With MACE-MPA-0+D3(BJ) (machine-learned potential), we obtain for HfSeH₂ (space group R3̄m) (remark: without LO-TO splitting) a highest Γ-point phonon frequency of 1310 cm⁻¹.